Simulation summary

Compound, Case, Functional, Remark, Si 2p3/2 core-level binding energy relative to EF (calibrated against one experimental peak) [eV]
bare Pt(111), "Si atom (in SiH; bonded to H, and to 3 Pt of the surface) of reacted SiH2I2 (split into SiH (on Pt), H (on Pt) and 2 × I (on Pt)), coverage 0.94 per nm²", PBEsol ΔSCF on r2SCAN+rVV10 geometries, "its lab check passed, but had no case like this; other products may be lower", 99.73